When antimony selenide (Pnma, No. 62) (under uniaxial strain of +1.5% in the [010] direction) is calculated with LDA, the calculated band-gap energy is 0.67 eV. Measurements on unstrained Sb2Se3 (Pnma) find a band gap of 1.15 eV. We ran HSE06@PBE on SnPbP2 (R3m, No. 160) and found that its calculated band-gap energy is 0.88 eV. We ran PBE0 on GeSi2O6 (C222, No. 21) and found that its calculated band-gap energy is 7.41 eV. When monoclinic cadmium orthotellurate ((001)-plane biaxial strain: +2%) is calculated with PBEsol, the calculated band-gap energy is 0.41 eV.